Computed values

WN in Pm-3m, No. 221, interstitial Cl, ground-state site, kick-out geometry with Cl on the N site, Cl neighbors: 4 W and 8 N, matrix N shifted off-lattice by r²SCAN → d_min(Cl-W) 2.32 Å, d_min(Cl-N) 2.89 Å, Cl–vacancy distance (vacancy on the nearest ideal N site) 0.02 Å